Calculated properties

crystal; case; method; remark; result
N_O with added H near the a-SiO2/a-InGaZnO4 interface; 3.0 angstroms inside the InGaZnO4 (amorphous) from interface 1; HSE06 hybrid DFT; "one site in one model; the passivant doesn't stay bonded at the defect; its depth differs with its charge; this method missed its lab check"; isotropic N-14 hyperfine coupling of the atom with the most spin (charge state +3) 38.3 MHz
interfacial N dangling bond backed by two Si and one Al, with F added, in Si3N4 on the polar faces of Al0.25Ga0.75N; 1.1 Å into the a-Si3N4 layer from interface 1 with the (0001) metal face of Al0.25Ga0.75N; HSE06 hybrid DFT; "one site in one model; the passivant doesn't stay bonded at the defect; the defect moves or rebonds away from this site; this method missed its lab check"; isotropic N-14 hyperfine coupling of the atom with the most spin (charge state -1) 42.5 MHz